Calculated properties

| crystal | space group | case | functional | remark | result |
|---|---|---|---|---|---|
| MnFe3Co | I4mm, No. 107 | - | SevenNet-l3i5 (machine-learned potential) | doubtful: it relaxed to a cell whose proportions differ from the given one's by over 8% | E_form -0.09 eV atom⁻¹ |
| ZrMnIrSn | F-43m, No. 216 | at the lattice parameters of TiMnIrSn | r2SCAN | doubtful | maximum site-projected spin moment 3.084 μB |
| C15 HfNi2 | Fd-3m, No. 227 | - | HSE06 | - | calculated energy band gap 0.00 eV |
| Ge2STe | R3m | -1.5% biaxial strain in the (0001) plane | PBEsol | - | lattice parameter a 3.910 Å; c 20.02 Å; theoretical density 5.731 g/cm^3; average nearest-neighbor distance ⟨dNN⟩ 2.682 Å; shortest Te–neighbor distance in the first coordination shell 2.788 Å; longest Te–neighbour distance in the first coordination sphere 3.047 Å |